Computed values

[a collision-limit estimate on PBE0-D3(BJ) with Lindemann falloff] gas-phase reaction Al(N(CH3)2)2(Me-amd) → Al(CH3NCH2)(N(CH3)2)(Me-amd) + H, Me-amd: N,N'-dimethylacetamidinate (remark: not checked against measurements): log10 of an upper bound on the rate constant in s⁻¹ (300 °C, in 100 Pa of N2) = -14.9
[r2SCAN meta-GGA] Ti2N (space group P42/mnm), F migration by the interstitial mechanism (remark: not checked against measurements): migration barrier for diffusion along [001] (without zero-point energy) = 0.14 eV, migration barrier for diffusion along [001] (with zero-point energy) = 0.14 eV
[r2SCAN with semicore states] amorphous In-Zn-O with In:Zn = 1:2, Zn atom (bonded to 4 O at 1.92 to 2.05 Å), non-defective cell, melt-quench realization 1 (remark: such values missed their lab check; a learned potential made the glass): quadrupole coupling C_Q of ⁶⁷Zn = 20.1 MHz
[harmonic transition-state theory on rev-vdW-DF2] elementary step BHN(CH3)2* + * → BN(CH3)2* + H* on Mo(321) (remark: this method missed its lab check on barriers): log10 of the forward rate constant in s⁻¹ (200 °C) = 11.9, log10 of the forward rate constant in s⁻¹ (300 °C) = 12.1, log10 of the forward rate constant in s⁻¹ (400 °C) = 12.3, log10 of the backward rate constant in s⁻¹ (300 °C, per site at unit coverages) = 8.4
[r2SCAN meta-GGA] non-crystalline In–Ga–Zn oxide with [In]:[Ga]:[Zn] = 1:3:2, Zn atom (bonded to 4 O; 3.66 Å from the defect) at an O vacancy (charge 0; the missing O was bonded to 2 In, 1 Ga and 1 Zn; nearest metals In at 1.8 Å, In at 1.9 Å, Ga at 2.2 Å, Zn at 2.5 Å and Ga at 3.6 Å) (remark: not checked against measurements; a learned potential made the glass; with the core hole its sign may differ): initial-state Zn 1s binding-energy shift (relative to its element's mean in the defect-free film) = -0.10 eV, initial-state Zn 1s binding-energy shift (relative to the same atom without the defect) = -0.05 eV
[DD-r2SCAN] β-Si3N4 (space group P63/m), Pt on Si's site, net spin 1 μB at charge -1 and 0 μB at charge -2 (remark: the spin is unsure): transition level above valence band (-1/-2) = 3.79 eV, transition level below conduction band (-1/-2) = 3.16 eV
[RPBE on rescaled rev-vdW-DF2 geometries] single B-for-Si substitution 5.1 Å under the mixed Si–Ti termination of Ti5Si3(0001) (remark: the same calculation in rev-vdW-DF2 missed its lab check on pure metals): substitution energy (B taken from gaseous BH3 minus 3/2 H2, Si returned to solid Si) = 0.40 eV
[harmonic transition-state theory on optB88-vdW//rev-vdW-DF2] the reaction Cu(CF3C(O)CC(CF3)O)(hfac)* → Cu(hfac)* + CF3C(O)CC(CF3)O* on Al-terminated θ-CuAl2(001), hfac: hexafluoroacetylacetonate (remark: the same calculation in rev-vdW-DF2 missed its lab check on barriers; the saddle has no imaginary mode on a rigid slab; the surface itself rearranges; further bonds break past the saddle): log10 of the forward rate constant in s⁻¹ (200 °C) = 5.3, log10 of the forward rate constant in s⁻¹ (300 °C) = 6.7, log10 of the forward rate constant in s⁻¹ (400 °C) = 7.7, log10 of the backward rate constant in s⁻¹ (300 °C, per site at unit coverages) = -2.0